DFT results

Calculations on solute Re atoms in hexagonal Zr in P63/mmc with PBEsol on r2SCAN geometries (remark: the same calculation in r2SCAN missed its lab check on differences between solutes) yield an equilibrium activation energy of diffusion by vacancies, from its most stable site of 2.94 eV.